Calculated properties

According to GGA-PBEsol, RhTe2 [Pnnm] has a wavenumber of the lowest-lying optical phonon at the Brillouin zone centre (negative if imaginary) of 79.39 cm^-1.
At the GGA-PBEsol level, orthorhombic BiIn [Pmmn, #59] (-3% biaxial strain parallel to (001), zero out-of-plane strain) (remark: doubtful) shows a mean Fermi velocity ⟨vF⟩ of 10.41 10⁵ m/s and an E(ε) − E(0) of 22.39 meV atom⁻¹.
At the GGA-PBEsol level, InAlAs2 [F-43m] (on the lattice of InAlP2) shows a mean NN distance of 2.422 angstrom and a mean As-site bond distance (CN = 4) of 2.457 angstrom.
At the PET-OMat-S (machine-learned potential) level, rutile O2Ti shows an arithmetic mean of the Voigt and Reuss shear moduli of 111.0 GPa, an E_VRH of 283.1 GPa, a single-crystal elastic constant C11 of 263.3 GPa, a single-crystal elastic constant C12 of 168.0 GPa, a single-crystal elastic constant C13 of 151.2 GPa and a single-crystal elastic constant C33 of 466.8 GPa. Experimentally, it has a shear modulus of 115 GPa (rutile), a Young's modulus of 282 GPa (rutile, polycrystal, 298 K), a C11 of 270 GPa (rutile, single crystal), a C12 of 176 GPa (rutile, single crystal, 293 K), a C13 of 149 GPa (rutile, single crystal, 293 K) and a C33 of 484 GPa (rutile, single crystal, 298 K, adiabatic).